DFT results

According to r2SCAN meta-GGA, rhombohedral LaTlS₂ [R3̄m] has an ε_elec from r2SCAN of 6.37.
At the r2SCAN meta-GGA level, orthorhombic PbRb₂O₃ [Pnma] shows an ε_elec from r2SCAN of 3.45.